First-principles data

monoclinic NbO₅V [P2/m, no. 10] was studied in DFT-r2SCAN, where its E_form equals -2.6 eV/atom. A neutral Ba self-interstitial in tetragonal Ba₂HfO₆Zr [P4/mmm, no. 123] (30-atom cell) was studied in DFT-PBEsol, where its maximum host-atom displacement equals 0.616 Å. A 2D form of orthorhombic AsO₄P [Pnma, no. 62] (1 layer) was studied in r2SCAN+D3(BJ), where its calculated lowest direct band-gap energy E_dir equals 4.979 eV. Within DFT-PBE, the tetragonal zirconia(100) surface [P4₂/nmc, no. 137] (3.6 Å film) is found to have a mean NN distance of 1.995 Å, a separation of the film's two opposite outermost atomic planes of 1.892 Å and a min. internuclear distance of 1.994 Å.